Computed values

When MoVS4 in P-6m2, no. 187 is calculated with PBE+D3(BJ), the density of states within about 0.2 eV of the Fermi level is 0.302 states/eV per atom, the spin polarisation near the Fermi level is -37.85 % and the largest spin moment on one atom is 0.679 μB.

We ran GGA-PBE on wurtzite SiGe in P63mc, no. 186 and found that its calculated smallest direct gap is 0.393 eV.

When Zn3InGaO6 in R3m, no. 160 ((0001) biaxial strain, ε∥ = +3.6%, ε⊥ = 0) is calculated with GGA-PBEsol, the energy relative to the unstrained cell is 30.57 meV/atom and the mean in-plane stress, positive in tension is 10.82 GPa.

When a nanosheet of cadmium iodide (CdI2) (under an in-plane biaxial strain of +2%) is calculated with GGA-PBEsol, the mean distance to the nearest neighbour is 2.995 Å, the height between the outermost atoms is 3.335 Å, the shortest distance from Cd to its first shell of neighbours is 2.995 Å and the longest distance from Cd to its first shell of neighbours is 2.995 Å.

When PdIn in Pm-3m, no. 221 is calculated with PET-MAD-S 1.6 (machine-learned potential), the volume is 18 Å³ per atom.

We ran GGA-PBE on InAlS3 in R3c (+4.5% shear strain between [11-20] and [0001]) and found that its energy relative to the unstrained cell is 3.846 meV/atom and its shear stress is 1.363 GPa.

We ran optB88-vdW on I-gold(I) bromide in I41/amd, no. 141 and found that its mean electron mass is 0.66 electron masses.

When Co4B3 in C2/c, no. 15 is calculated with PET-OMat-S (machine-learned potential), the shear modulus (Hill average) is 96.34 GPa and the Young's modulus (Hill average) is 257.3 GPa.

When alpha-titanium in P63/mmc, no. 194 (biaxially strained by +1% in the (0001) plane) is calculated with MACE-MPA-0 (machine-learned potential) (remark: without LO-TO splitting), the top optical phonon is 112 cm⁻¹.

When Sr4PdO6 in R-3c, no. 167 is calculated with GGA-PBE, the calculated band gap is 1.6 eV.

We ran PBE+D3(BJ) on AlNbAs2Cl2 in P2/m, no. 10 (at 2 GPa) and found that its volume is 19 Å³ per atom.

We ran SevenNet-0 (machine-learned potential) on LiNbO2S in Cc (remark: without LO-TO splitting) and found that its top optical phonon is 863 cm⁻¹.

We ran GGA-PBE on Ba2Ge in Pnma, no. 62 (-1% [100] uniaxial strain) and found that its longest distance from Ba to its first shell of neighbours is 3.628 Å and its mean transverse strain is 0.293 %.

We ran GGA-PBE on Al3PAsSb in P3m1 and found that its calculated band gap is 0.6 eV.

When Fe2Ga3Al3 in P2/m, no. 10 (biaxially strained by +0.5% in the (001) plane) is calculated with GGA-PBE (remark: doubtful), the hole mass (harmonic mean over directions) is 1.035 m_e.

When SrCr2B2O7 in C2 is calculated with PBE+U, the volume is 15 Å³ per atom.